DFT results

According to r²SCAN+rVV10, C₂H₆O₆P₂Pu (P2₁/c) has a mdh* of 7.7 m0, an effective valence band density of states (300 K) of 5.3e+20 per cm³, an energy separation to the next valence band of the same spin of 0.00 eV and an absolute VBM↑–VBM↓ separation of 1.03 eV. According to r²SCAN+U, SmCoB₅O₁₀ (P2₁/c) has an electron effective mass mn* (density of states) of 26 m0, a conduction-band effective DOS at 300 K of 3.4e+21 per cm³, a spacing of the two lowest conduction bands in the spin channel of the CBM of 0.00 eV, an E_CBM(opposite spin) − E_CBM of 1.97 eV, a hole eff. mass of 32 m0 and a mdh* of 9.8 m0. According to r²SCAN+rVV10, Rb₂KBP₂ (C2/c) has an avg. Bader vol. (Rb) of 29.5 Å^3, an avg. Bader vol. (K) of 23.6 Å^3, an avg. Bader vol. (B) of 18.2 Å^3 and an avg. Bader vol. (P) of 40.7 Å^3. According to r²SCAN+U, Ba₂V₃F₁₂ (P-1) has a B0 of 57 GPa. At the r²SCAN+rVV10 level, Hg2GeSe4 (I-4) shows an elastic constant C11 of 58.4 GPa, an elastic constant C12 of 38.4 GPa, an elastic constant C13 of 28.6 GPa, an elastic constant C33 of 46.2 GPa, an elastic constant C44 of 22.0 GPa and an elastic constant C66 of 33.3 GPa. At the r²SCAN+rVV10 level, AgPd3Te6 (R3) shows an average volume per atom of 25.1 Å³/atom. At the r2SCAN level, SrHfZrIr₂ (I-4m2) shows a ΔEf of -0.77 eV per atom. At the r2SCAN level, BaMgSn₃ (I-4m2) shows a shortest Mg–Sn bond length of 3.00 Å, a minimum Sn–Sn interatomic distance of 3.00 Å and a shortest Ba–Sn bond length of 3.79 Å.